| compound | case | theory | remark | H-Br distance at the transition state (a bond that the reaction forms) [Å] | Mo-H distance at the transition state (a bond that the reaction forms) [Å] | H-H distance at the transition state (a bond that the reaction breaks) [Å] | Mo-Br distance at the transition state (a bond that the reaction breaks) [Å] | lower bound on the transition state's imaginary frequency [cm-1] | zero-point correction to the transition-state energy (relative to the separated reactants) [eV] |
|---|---|---|---|---|---|---|---|---|---|
| Cu$_{2}$O(100) terminated by 5.6 bridging OH per nm² (native Cu oxide model) with the chemisorbed product of MoO$_{2}$Br$_{2}$ at O-H*, namely O-MoO$_{2}$Br*, after HBr is eliminated | reaction MoO2Br* + H2 → MoHO2* + HBr, 1.43 nm² cell | r2SCAN+rVV10 | - | 1.73 | 1.84 | 1.00 | 3.08 | 263 | 0.06 |
| amorphous HfO$_{2}$ with 6.7 OH per nm², carrying the product of O-H* + MoO$_{2}$Br$_{2}$ → O-MoO$_{2}$Br* + HBr | reaction MoO2Br* + H2 → MoHO2* + HBr, 1.19 nm² cell | r2SCAN+rVV10 | one patch of a glass that a learned potential made | 1.73 | 1.86 | 0.96 | 3.64 | 57 | 0.11 |
| hydroxylated monoclinic ZrO2(-111), with 4.5 bridging OH per nm², carrying the product of O-H* + MoO2Br2 → O-MoO2Br* + HBr | reaction MoO2Br* + H2 → MoHO2* + HBr, 1.33 nm² cell | r2SCAN+rVV10 | the reference surface relaxed to a lower form | 1.74 | 1.89 | 0.98 | 3.40 | 189 | 0.07 |